Computed values

| Compound | Space group | Case | Theory | Remark | Result |
|---|---|---|---|---|---|
| Sr₃Sc(BO₃)₃ | R-3 | - | Boltzmann equation in r2SCAN | - | Wigner coherence term as a fraction of the total lattice thermal conductivity at 300 K (r2SCAN, Boltzmann transport) 22.70 %; ratio of largest to smallest principal lattice thermal conductivity at 300 K from the phonon Boltzmann equation at the r²SCAN level 1.31; 300 K lattice thermal conductivity (LTC) in the lowest-κ direction from r2SCAN Boltzmann transport calculations 1.78 W m⁻¹ K⁻¹; average relative linewidth ⟨Γ/ω⟩ at 300 K from the r2SCAN phonon Boltzmann equation 2.58 %; average κL (r2SCAN, 300 K) 1.97 W m⁻¹ K⁻¹ |
| As4S5 | P21 | - | a fit to the RPA's screening (on r2SCAN's bands) | - | range-separation parameter μ 1.20 Å⁻¹ |
| La₅Se₇ | C2/m | - | r2SCAN, for the best-conducting or the mean polarisation | - | photon energy at which the interband ε2 reaches 1 for the best-conducting or the mean polarization 1.87 eV; energy of the lowest-lying plasmon mode for the most conducting or the mean polarization 0.95 eV |
| ZnMnAl₄Se₈ | P-4 | - | r2SCAN+rVV10 | - | volume per atom 24.2 Å³ per atom |
| Cu₂TiTe₃ (40-1) | C2/m | - | r2SCAN+rVV10 | - | surface energy per unit area 0.39 J m-2 |
| Nb8Ru | I4/mmm | (101) surface | r²SCAN | - | WF 3.62 eV |
| Mg₅CdO₆ | C2/m | - | r²SCAN | - | r2SCAN phonon thermal conductivity in the a direction at 300 K from Boltzmann transport theory 9.46 W m⁻¹ K⁻¹; b-axis lattice thermal conductivity at 300 K from the Boltzmann transport equation with r2SCAN 8.16 W m⁻¹ K⁻¹; lattice thermal conductivity along the c axis at 300 K (BTE, r2SCAN) 10.00 W m⁻¹ K⁻¹; thermal-conductivity-weighted median phonon mean free path at 300 K from r2SCAN BTE calculations 42.8 nm; isotopically pure average lattice thermal conductivity at 300 K (r2SCAN, BTE) 9.38 W m⁻¹ K⁻¹; four-phonon contribution to the total scattering rate of heat-carrying phonons at 300 K (BTE, r2SCAN) 6.9 % |
| HfSb | P6₃/mmc | - | r²SCAN | - | bulk modulus B0 105 GPa |
| Zr₂ZnN | Cmcm | - | r2SCAN, for the best-conducting or the mean polarisation | above a zero of ε1 at 1.52 eV that is too damped to count | energy of the lowest-lying plasmon mode for the most conducting or the mean polarization 15.36 eV |
| Na13Cd2 | P-1 | (011) surface | r2SCAN+rVV10 | - | surface energy per unit area 0.30 J m-2 |
| Fe₇Co₄Ga (1-20) | P-1 | - | r²SCAN | - | surface energy per unit area 2.39 J m-2 |
| RbSrNb₂O₆ | P4/mmm | - | r²SCAN | - | r.m.s. velocity on the Fermi surface 6.21 10⁵ m/s; ħω_p,a 3.77 eV; b-axis plasma frequency 3.77 eV; ħω_p,c 3.87 eV |
| wurtzite GaN | - | - | HSE | - | phonon thermal conductivity in the direction of highest conductivity at 300 K from HSE06 Boltzmann transport calculations 236.68 W m⁻¹ K⁻¹ |
| natrotantite (Na₂Ta₄O₁₁) | - | - | r2SCANh | - | ε_inf 4.50; min ω_opt(Γ) 59 1/cm; highest zone-centre phonon wavenumber with the longitudinal-optical (LO) correction 911 1/cm |
| ZrI₂ | R3m | - | HSE06+D3 | - | net magnetization 0.00 Bohr magnetons per atom |
| BaMg5Au3 | Cmcm | - | r²SCAN | - | net magnetization 0.00 Bohr magnetons per atom |
| 1T-SnSe₂ | - | temperature: 900, bands: hse06, carriers: holes, doping: 19 | r2SCAN's bands fitted to HSE06's (with spin-orbit coupling) | - | E_CBM − E_VBM of the bands used (HSE06+SOC) 1.07 eV |
| Zn2Sn2Sb3P | C2 | - | r²SCAN | - | density ρ 5.47 g/cm3; energy relative to competing phases 22 meV atom⁻¹; E_coh 2.69 eV per atom |
| ordered Sn₀.₇₅Ge₀.₂₅Te | R3m | - | Boltzmann equation in r2SCAN+rVV10 | - | Wigner coherence term as a fraction of the total lattice thermal conductivity at 300 K (r2SCAN, Boltzmann transport) 7.46 %; ratio of largest to smallest principal lattice thermal conductivity at 300 K from the phonon Boltzmann equation at the r²SCAN level 1.05; 300 K lattice thermal conductivity (LTC) in the lowest-κ direction from r2SCAN Boltzmann transport calculations 1.96 W m⁻¹ K⁻¹; average relative linewidth ⟨Γ/ω⟩ at 300 K from the r2SCAN phonon Boltzmann equation 3.06 %; average κ_lat (r2SCAN+vdW, 300 K) 2.02 W m⁻¹ K⁻¹ |
| Hf₆C | P-3m1 | spin-orbit: if heavy | the Boltzmann equation for a metal (r2SCAN, scaled by Ziman's formula, with PBEsol's spin-orbit correction) | - | r2SCAN Ziman electron-phonon resistivity at 77 K, SOC-corrected where applicable 7.70 μΩ cm |
| Mg4Se3S | R3m | - | phonons at Γ and the response to a field (r2SCAN) | - | static dielectric constant εs (AMSET input) 6.6; effective POP energy 45 meV |
| Y2AgZn16 | R3m | - | r²SCAN | - | density ρ 7.45 g/cm3; energy relative to competing phases 0 meV atom⁻¹; E_coh 2.10 eV per atom; density of states at the Fermi level 0.27 per eV per atom |
| ordered Mg₀.₂₅Hg₀.₅Cd₀.₂₅Te | I-42m | - | r2SCAN+rVV10 | - | formation energy from the elements -0.46 eV per atom |
| In4AsTe3 | I4/mmm | - | r2SCAN+rVV10 | - | volume per atom 27.8 Å³ per atom |
| ordered InTe₀.₅Se₀.₅ | P-6m2 | - | perturbation theory (r2SCAN) | - | optical dielectric constant (AMSET input) 8.4 |
| BiScO₄ | P2/c | temperature: 300, mass of: Bi, mass: 50.9 | Boltzmann equation in r2SCAN, with Bi's mass set to 50.9 | - | relative coherence contribution to the lattice thermal conductivity at 300 K (BTE, r2SCAN, one element's mass changed) 3.09 %; Γ_4ph/Γ_total of heat-carrying phonons at 300 K (r2SCAN, BTE, mass of one element changed) 3.2 %; phonon MFP at 50% κL accumulation at 300 K from the r2SCAN BTE with the atomic mass of one element modified 39.4 nm; a-axis lattice thermal conductivity κ_lat at 300 K with mass substitution on one element (r2SCAN, phonon BTE) 14.13 W m⁻¹ K⁻¹; b-direction κph at 300 K from the Peierls–Boltzmann equation at the r²SCAN level, with one element assigned a different atomic mass 13.39 W m⁻¹ K⁻¹; c-axis lattice thermal conductivity at 300 K from the Boltzmann transport equation in r2SCAN with the atomic mass of one element altered 15.16 W m⁻¹ K⁻¹ |
| NaSrBP2O8 | Cc | (010) surface | r²SCAN | - | surface energy per unit area 0.50 J m-2 |
| Mo₃Zn₃N | Fd-3m | - | Boltzmann equation in the hybrid HSE06 | without scattering by electrons; metallic, and in good metals electrons carry most of the heat; the lattice part leaves out scattering by electrons, so may be too high | max-to-min anisotropy ratio of the phonon thermal conductivity at 300 K from HSE06 BTE calculations 1.00; smallest principal value of the lattice thermal conductivity tensor at 300 K (HSE06) 10.0 W m⁻¹ K⁻¹; mean phonon thermal conductivity at 300 K from Boltzmann transport with the HSE06 hybrid functional 10.04 W m⁻¹ K⁻¹ |
| Al4Se3S2 | C2/m | - | r2SCAN+rVV10 | - | volume per atom 19.4 Å³ per atom |
| ScIn₃S₆ | R3 | - | r²SCAN | - | static relative permittivity 19.9 |
| Ba₃Sc₄O₉ | R-3 | - | HSE | - | theoretical E_gap 5.19 eV |
| SrZnSe₂ | P-4m2 | - | r2SCAN+rVV10 | - | formation energy from the elements -1.28 eV per atom |